First-principles data

NaPdUS3 (sodium palladium uranium sulfide) [Cmcm] | DFT-r2SCAN | formation energy from the elements: -1.4 eV/atom
ZnIn2Te3Se [P1] | r²SCAN+rVV10 shifted to the HSE06 gap | real part of the refractive index at 589 nm with the electric field 54° off the a axis: 3.27 | n(589 nm) at 8° from c: 3.40 | refractive index at 589 nm in a direction 39° from the b axis: 3.45
BaRuSi [P4/nmm] | DFT-HSE06 | calculated bandgap energy: 0.0 eV
YNpAs2 (yttrium neptunium arsenide) [P4/mmm] | DFT-r2SCAN | calculated Eg^SOC: 0.00 eV
CrAu3 intermetallic [Pm-3m] | DFT-r2SCAN | stiffness matrix element C11: 163 GPa | stiffness matrix element C12: 126 GPa | stiffness matrix element C44: 34.2 GPa
Ba5Si6 (barium silicide) [Cmmm] | DFT-r2SCAN | density of states at the Fermi level: 0.45 per eV per atom
HfIr2Pd intermetallic [P4/mmm] | DFT-r2SCAN (remark: metallic, and in good metals electrons carry most of the heat) | B/G: 1.84 | P-wave velocity VP: 5.02 km/s | transverse sound velocity: 2.82 km/s | Debye-averaged speed of sound: 3.14 km/s | Debye temp.: 375 K | minimum phonon thermal conductivity: 0.96 W m-1 K-1
BaSr3Mg intermetallic [C2/m] | DFT-r2SCAN | average QTAIM charge of Ba: 0.16 e | average QTAIM charge of Sr: 0.57 e | average QTAIM charge of Mg: -1.74 e
Zr2Au6In intermetallic [C2/m] | DFT-r2SCAN | density of states at the Fermi energy including spin-orbit interaction: 0.29 per eV per atom
LaScGeO5 [C2/c] | DFT-r2SCAN | La 5d electron count per atom (filled states): 1.1 | DOS-weighted average of E − E_VBM over occupied La 5d states: -2.38 eV | La 4f electron count per atom (filled states): 0.2 | DOS-weighted average of E − E_VBM over occupied La 4f states: -1.31 eV | Sc 3d electron count per atom (filled states): 1.2 | DOS-weighted average of E − E_VBM over occupied Sc 3d states: -2.14 eV
Ag3Al4 intermetallic [Imm2] | DFT-r2SCAN | product of resistivity and electron mean free path along the least favourable axis: 9.96 ×10⁻¹⁶ Ω m²
Li2ZrP2 (lithium zirconium phosphide) [P-3m1] | DFT-r2SCAN | density of states at the Fermi level: 0.032 per eV per atom